Simulation summary

Formula & Functional & Remark & Result \\
\hline
Mo adatom on pseudomorphic 2 ML Rh/Ru(0001) & GGA-PBEsol & the added element's arrangement is assumed & nearest Rh neighbor distance in the transition-state geometry of the most favorable hop 2.22 angstrom; adatom height at the transition state of the easiest hop, relative to the clean surface's outermost atom 1.58 angstrom; net Bader charge at the saddle point of the lowest-energy hopping path 0.71 e; absolute Hirshfeld spin moment of the adatom at the saddle point of the easiest hop 0.00 μB \\
a single Cu adatom on Rh(111) under 1.5% of biaxial tension & GGA-PBEsol & - & nearest-neighbor Rh distance at the lowest-energy site 2.47 angstrom; height above the topmost atom of the clean surface at the most stable adsorption site 1.89 angstrom; Bader charge in the ground-state adsorption site 0.17 e; absolute value of the Hirshfeld-projected spin moment on the adatom, most stable site 0.00 μB; energy in the hcp hollow less that in the fcc hollow 0.023 eV \\
single Mo adatom on a single pseudomorphic layer of Rh on Ir(111) & r2SCAN+rVV10 & the program warned about an electronic state; the added element's arrangement is assumed & nearest Rh neighbor distance in the transition-state geometry of the most favorable hop 2.22 angstrom; adatom height at the transition state of the easiest hop, relative to the clean surface's outermost atom 1.66 angstrom; net Bader charge at the saddle point of the lowest-energy hopping path 0.71 e; absolute Hirshfeld spin moment of the adatom at the saddle point of the easiest hop 0.00 μB \\